Simulation summary

MACE-MPA-0 (machine-learned potential) gives MgLaGa2 (P4/mmm) a lowest optical phonon at the zone centre (negative if imaginary) of 45.14 cm⁻¹.

DFT-LDA gives Bi2STeCl2 (P3m1) (-1% uniaxial strain along [0001]) (remark: without LO-TO splitting) a highest zone-center phonon frequency of 254 cm⁻¹.